## Sn2In3PtY3 [P-62m], (10-10) surface plane, 19.5 Å slab
rev-vdW-DF2 results
remark: doubtful: it includes the strain energy of another functional's geometry
surface energy: 0.76 J/m2

## RuVO3 [P-1], (010) surface plane, 12.7 Å slab
r2SCAN results
remark: doubtful
surface energy: 1.71 J/m2

## Ge2C [I41/amd], (110) surface, 7.4 Å film
r2SCAN results
surface energy: 1.49 J/m2

## fcc nickel, (111) surface plane, 12.0 Å slab
r2SCAN results
remark: doubtful: it includes the strain energy of another functional's geometry
surface energy: 2.12 J/m2
experiment: Ni (Fm-3m): mean surface energy = 1.9 J/m² (at high temperature, weighted wire creep)

## In2MgAs2 [P6_3/mmc], (11-20) surface plane, 8.1 Å slab
r2SCAN results
surface energy: 0.61 J/m2

## Co3Ta [I4/mmm], (100) surface plane, 3.6 Å slab
HSE12s results
remark: doubtful: it includes the strain energy of another functional's geometry
surface energy: 0.19 J/m2

## Ru2W [I4_1/amd], (001) surface plane, 5.9 Å slab
PBEsol results
surface energy: 3.67 J/m2

## Mo2Ru3Ni [P3m1], (11-20) surface, 4.1 Å film
HSE06 results
remark: doubtful: it includes the strain energy of another functional's geometry
surface energy: 2.75 J/m2

## Al3Ni2Pt [P-3m1], (10-10) surface plane, 10.8 Å slab
r2SCAN results
surface energy: 1.89 J/m2

## Fe2Sr2OSe2F2 [I4/mmm], (100) surface plane, 8.0 Å slab
PBEsol results
surface energy: 0.72 J/m2

## Zn3Ni2Rh [P4/mmm], (101) surface plane, 8.3 Å slab
MACE-MPA-0 (machine-learned potential) results
surface energy: 1.83 J/m2

## AlW4Se8 [F-43m], (001) surface plane, 15.2 Å slab
r2SCAN results
surface energy: 0.34 J/m2

## MgGeN2 (magnesium germanium nitride) [I-42d], (110) surface plane, 6.6 Å slab
revTPSS results
remark: doubtful: it includes the strain energy of another functional's geometry
surface energy: 1.82 J/m2

## LuScO2 [R-3m], (11-20) surface, 8.6 Å film
LDA results
remark: doubtful: it includes the strain energy of another functional's geometry
surface energy: 1.29 J/m2

## CuYS2 [P3m1], (11-20) surface plane, 7.7 Å slab
r2SCAN results
surface energy: 0.73 J/m2

## PdMgSrGe2 [I-4m2], (100) surface plane, 4.3 Å slab
r2SCAN+rVV10 results
surface energy: 1.06 J/m2

## In2Sn [C2/m], (001) surface, 13.0 Å film
LDA results
remark: doubtful: it includes the strain energy of another functional's geometry
surface energy: 0.49 J/m2

## YPt2Sn [P63/mmc], (10-10) surface, 3.9 Å film
SevenNet-l3i5 (machine-learned potential) results
surface energy: 1.60 J/m2

## Ga3In2As3Sb2 [Imm2], (100) surface plane, 6.3 Å slab
LDA results
remark: doubtful: it includes the strain energy of another functional's geometry
surface energy: 0.64 J/m2

## In2Co [Fddd], (100) surface plane, 6.4 Å slab
MACE-MPA-0 (machine-learned potential) results
surface energy: 0.96 J/m2

## Al2CuPtRu2 [Cmmm], (100) surface plane, 8.3 Å slab
HSE06 results
remark: doubtful: it includes the strain energy of another functional's geometry
surface energy: 2.30 J/m2

## NiCoW2 [C2/m], (010) surface plane, 8.3 Å slab
PBEsol results
surface energy: 2.86 J/m2

## SrAs [Immm], (100) surface plane, 6.9 Å slab
PET-OMAD-S (machine-learned potential) results
surface energy: 0.62 J/m2

## SrTe (strontium monotelluride) [P6_3/mmc], (10-10) surface plane, 11.9 Å slab
vdW-DF2 results
remark: doubtful: it includes the strain energy of another functional's geometry
surface energy: 0.57 J/m2